DFT results

rhombohedral VTiCN (R3m, no. 160), tin-on-titanium substitution (Sn_Ti), 25% Sn substitution by PBE → density of states within about 0.4 eV of the Fermi energy 0.497 states/eV per atom
perovskite Ti3AlC, lead-on-aluminum substitution (Pb_Al), 14.3% Pb substitution by PBEsol → density of states within about 0.4 eV of the Fermi energy 0.709 states/eV per atom
L12 zirconium trialuminide (Pm-3m, no. 221) by PBEsol → density of states within about 0.4 eV of the Fermi energy 0.437 states/eV per atom, directionally averaged bare plasma frequency 6.704 eV, bulk resistivity × MFP, directional mean 9.523 10⁻¹⁶ Ω m², ΔE_mix vs. Fm-3m Zr and Fm-3m Al -482.7 meV/atom
orthorhombic W2CuAl5 (Cmmm, no. 65), lithium-on-copper substitution (Li_Cu), biaxial ε∥ = +1.6% on (110), doping level 1/4 by LDA → density of states within about 0.4 eV of the Fermi energy 0.207 states/eV per atom
orthorhombic tungsten ditelluride (WTe2) (Pmn21, no. 31) by PBE+D3(BJ) → density of states within about 0.4 eV of the Fermi energy 0.294 states/eV per atom
trigonal HfNb3Al2C2 (P3m1, no. 156), scandium-on-niobium substitution (Sc_Nb) (site 2 of 3), substitution level 1/12 by AM05 → density of states within about 0.4 eV of the Fermi energy 0.337 states/eV per atom
hexagonal LiC6 (P6/mmm, no. 191), boron-on-carbon substitution (B_C), 5.56% B substitution by PBEsol → density of states within about 0.4 eV of the Fermi energy 0.148 states/eV per atom
tetragonal Co2HfSi2 (I4/mmm, no. 139), ruthenium-on-cobalt substitution (Ru_Co), substitution level 1/10 by LDA → density of states within about 0.4 eV of the Fermi energy 0.540 states/eV per atom
tetragonal FeCoPtNi (P4/mmm, no. 123), neutral antisite nickel on the platinum sublattice (Ni_Pt), 32 atoms/cell by r2SCAN → density of states within about 0.4 eV of the Fermi energy 0.657 states/eV per atom, spin polarisation in the vicinity of the Fermi level -52.14 %, total magnetic moment per cell 47.53 Bohr magnetons, maximum site-projected spin moment 3.195 Bohr magnetons
Nb3V2CN4 (Amm2) by PBEsol (remark: doubtful) → density of states within about 0.4 eV of the Fermi energy 0.363 states/eV per atom
tetragonal MnFePtNi (P4mm, no. 99) by LDA → density of states within about 0.4 eV of the Fermi energy 1.014 states/eV per atom, maximum site-projected spin moment 2.825 Bohr magnetons
tetragonal RuCoSi2 (P4/mmm, no. 123) by PBEsol → density of states within about 0.4 eV of the Fermi energy 0.495 states/eV per atom
tetragonal LaPd2Sb2 (P4/nmm, no. 129), germanium-on-antimony substitution (Ge_Sb) (5-fold site), 12.5% Ge substitution by WC → density of states within about 0.4 eV of the Fermi energy 0.439 states/eV per atom
orthorhombic LuFe2B2C (Fmmm, no. 69) by SCAN → density of states within about 0.4 eV of the Fermi energy 0.386 states/eV per atom, spin polarisation in the vicinity of the Fermi level -44.49 %, maximum site-projected spin moment 1.837 Bohr magnetons
Ta2CS2, sheet by WC → density of states within about 0.4 eV of the Fermi energy 0.263 states/eV per atom
D019 Ti3In (P63/mmc, no. 194), silver-on-indium substitution (Ag_In), substitution level 1/6 by PBEsol → density of states within about 0.4 eV of the Fermi energy 1.252 states/eV per atom
WMoN2 (P63/mmc), O substituting for N, 1 in 16 by PBEsol → density of states within about 0.4 eV of the Fermi energy 0.405 states/eV per atom
Nb2Se3 (P-1), neutral Se vacancy (5-fold site), 30-atom cell by GFN1-xTB (tight binding) → density of states within about 0.4 eV of the Fermi energy 1.304 states/eV per atom
Ag2CuAl9 (P4/mmm), neutral B interstitial, 24-atom cell by r2SCAN (remark: doubtful) → density of states within about 0.4 eV of the Fermi energy 0.333 states/eV per atom
orthorhombic NbWMo2S8 (Pmm2, no. 25), bromine-on-sulfur substitution (Br_S) (next to 1 Mo and 2 Nb), substitution level 1/16 by vdW-DF-C09 → density of states within about 0.4 eV of the Fermi energy 0.196 states/eV per atom
orthorhombic TaTi3O8 (Pmmm, no. 47) by PBEsol → density of states within about 0.4 eV of the Fermi energy 0.480 states/eV per atom
rhombohedral Li4CaCdGe2 (R-3m, no. 166) by vdW-DF-cx → density of states within about 0.4 eV of the Fermi energy 0.264 states/eV per atom
AuBe5-type LuCu5 by rev-vdW-DF2 → density of states within about 0.4 eV of the Fermi energy 0.476 states/eV per atom
1T-TaS2 (P-3m1), P substituting for S, 1 in 18 by optB88-vdW → density of states within about 0.4 eV of the Fermi energy 0.435 states/eV per atom
tetragonal Cu2NF (P-4m2, no. 115), carbon-on-nitrogen substitution (C_N), 12.5% C substitution by PBE+D3(BJ) → density of states within about 0.4 eV of the Fermi energy 0.361 states/eV per atom
tetragonal Mg3CdCu8 (P-4m2, no. 115), neutral antisite copper on the magnesium sublattice (Cu_Mg) (next to 12 Cu and 4 Mg), 24 atoms/cell by r2SCAN → density of states within about 0.4 eV of the Fermi energy 0.356 states/eV per atom
Pt2SSe2Te (Pm) by optB88-vdW (remark: doubtful: it relaxed to a cell whose proportions differ from the given one's by over 8%) → density of states within about 0.4 eV of the Fermi energy 0.227 states/eV per atom
tetragonal SnGeSb2 (I-42d, no. 122), bismuth-on-tin substitution (Bi_Sn), 12.5% Bi substitution by LDA (remark: doubtful: the k-mesh, or the interpolation on it, may be too coarse) → density of states within about 0.4 eV of the Fermi energy 0.473 states/eV per atom
trigonal SnSi7 (P3m1, no. 156), neutral silicon vacancy (V_Si) (site 7 of 7), 32 atoms/cell by PBEsol → density of states within about 0.4 eV of the Fermi energy 0.189 states/eV per atom
tetragonal TaMoN (P4/nmm, no. 129) by r2SCAN → density of states within about 0.4 eV of the Fermi energy 0.259 states/eV per atom
tetragonal RbBi2 (I41/amd, no. 141) by PBE+D4 → density of states within about 0.4 eV of the Fermi energy 0.541 states/eV per atom
ZrTiSi4 (F222) by PBEsol → density of states within about 0.4 eV of the Fermi energy 0.350 states/eV per atom